compound; symmetry; functional; result
MoNb8Ti2; C2/m, #12; DFT-r2SCAN; "average partial charge on titanium by Bader partitioning 0.88 e; average partial charge on niobium by Bader partitioning -0.13 e; average partial charge on molybdenum by Bader partitioning -0.73 e"
layered LiCrO2; R-3m; r²SCAN+U; "average partial charge on lithium by Bader partitioning 0.91 e; average partial charge on chromium by Bader partitioning 1.81 e; average partial charge on oxygen by Bader partitioning -1.36 e"
Pb2ZrTiO6; Cc; DFT-r2SCAN; "average partial charge on lead by Bader partitioning 1.40 e; average partial charge on zirconium by Bader partitioning 2.65 e; average partial charge on titanium by Bader partitioning 2.31 e; average partial charge on oxygen by Bader partitioning -1.29 e"
Ga2Pd5Zr; I4/mmm, #139; DFT-r2SCAN; "average partial charge on zirconium by Bader partitioning 1.81 e; average partial charge on palladium by Bader partitioning -0.58 e; average partial charge on gallium by Bader partitioning 0.55 e"
C11H17CdCl2N3; P-1, #2; r²SCAN+rVV10; "average partial charge on nitrogen by Bader partitioning -1.24 e; average partial charge on hydrogen by Bader partitioning 0.06 e; average partial charge on cadmium by Bader partitioning 1.19 e; average partial charge on carbon by Bader partitioning 0.27 e; average partial charge on chlorine by Bader partitioning -0.71 e"
BiCsLi6O6; R-3m, #166; DFT-r2SCAN; "average partial charge on cesium by Bader partitioning 0.76 e; average partial charge on lithium by Bader partitioning 0.89 e; average partial charge on bismuth by Bader partitioning 2.50 e; average partial charge on oxygen by Bader partitioning -1.43 e"
C16H18Cu4I4N6; P-1, #2; r²SCAN+rVV10; "average partial charge on copper by Bader partitioning 0.55 e; average partial charge on carbon by Bader partitioning 0.28 e; average partial charge on nitrogen by Bader partitioning -0.98 e; average partial charge on hydrogen by Bader partitioning 0.07 e; average partial charge on iodine by Bader partitioning -0.49 e"
Pd2Sc2Zn; Immm, #71; DFT-r2SCAN; "average partial charge on scandium by Bader partitioning 1.58 e; average partial charge on palladium by Bader partitioning -1.48 e; average partial charge on zinc by Bader partitioning -0.20 e"